With MACE-MPA-0 (machine-learned potential), we obtain for Ca₄IrRh₂PtSi₄ (Pm, No. 6) an enthalpy of formation of -0.83 eV per atom.

Calculations on MoReS₂Se₂ (Pm, No. 6) with rev-vdW-DF2 yield an enthalpy of formation of -0.57 eV per atom.

With PET-OMAD-S (machine-learned potential), we obtain for Sc4Zn3Al (R-3m) an enthalpy of formation of -0.42 eV per atom.

With HSE06, we obtain for CdZn4Se4Te (R3m) an enthalpy of formation of -0.76 eV per atom.

Calculations on intermetallic Sr₂Au₂Bi (P4/mbm, No. 127) with HSE06 (remark: doubtful: it includes the strain energy of another functional's geometry) yield an enthalpy of formation of -0.74 eV per atom.

Calculations on intermetallic SrZnIn₂Sn (I4mm, No. 107) with PET-OMat-S (machine-learned potential) yield an enthalpy of formation of -0.33 eV per atom.

With PBEsol+D3(BJ), we obtain for Sr₂AsCl (R-3m, No. 166) an enthalpy of formation of -1.93 eV per atom.

Calculations on CaAg₂GeF₈ (Cmmm, No. 65) with MS-B86bl (remark: doubtful: it includes the strain energy of another functional's geometry) yield an enthalpy of formation of -2.14 eV per atom.

Calculations on Hf2Zr2Pt3Au (I4mm) with r²SCAN+SOC yield an enthalpy of formation of -0.82 eV per atom.

Calculations on Ca3Au3PSb2 (P-62m) with r²SCAN+rVV10 (remark: doubtful: it includes the strain energy of another functional's geometry) yield an enthalpy of formation of -0.81 eV per atom.

With BEEF-vdW, we obtain for SrGaAlSe4 (P4/nbm) (remark: doubtful: it includes the strain energy of another functional's geometry) an enthalpy of formation of -1.18 eV per atom.

Calculations on Ta2Re5 (C2/m) with r2SCAN yield an enthalpy of formation of -0.10 eV per atom.